AlNiNO in P4/nmm, tetragonal, (101) surface, 15.6 Å film
functional: PBEsol
average DOS within approximately ±0.2 eV of the Fermi level: 0.435 states/eV per atom

Rb2PoCl6 in I4/m, tetragonal, (101) surface, 11.9 Å film
functional: LDA
E_vac − E_VBM: 7.02 eV

trichromium silicide in Pm-3n, cubic, Cd_Cr center, 1 in 24
functional: r2SCAN+rVV10
substitution energy E_sub: 3.95 eV

PtIr2Ti3 in P4/mmm, tetragonal, (110) surface, 8.1 Å film
functional: r2SCAN+SOC
average DOS within approximately ±0.2 eV of the Fermi level: 0.964 states/eV per atom

VSiTe in P4/nmm, tetragonal, I_Te center, 1 in 8
functional: r2SCAN+SOC
average DOS within approximately ±0.4 eV of the Fermi level: 0.574 states/eV per atom

Ni4GdGe in Cmmm, orthorhombic
functional: r2SCAN
net magnetic moment μ: 1.18 Bohr magnetons per atom

AlPdCaSi2 in I-4m2, tetragonal
functional: AM05
average DOS within approximately ±0.4 eV of the Fermi level: 0.213 states/eV per atom

Au18Mn2TaHf3 in I4mm, tetragonal
functional: N12
net magnetic moment μ: 0.35 Bohr magnetons per atom

Zn8Ta in I4/mmm, tetragonal, (100) surface, 16.3 Å film
functional: r2SCAN+SOC
remark: doubtful: it includes the strain energy of another functional's geometry
surface formation energy: 0.88 J/m²

B2 AlDy, (110) surface, 10.1 Å film
functional: PBEsol
spin polarization ratio near the Fermi energy: -88.02 %
maximum atom-resolved spin moment: 4.694 μ_B

La12AlSn3 in P4/mmm, neutral Sn interstitial, 32-atom cell
functional: LDA
average DOS within approximately ±0.4 eV of the Fermi level: 1.043 states/eV per atom

Zr2PtSi2 in P4/mbm, (100) surface, 12.7 Å film
functional: r2SCAN+SOC
surface formation energy: 1.96 J/m²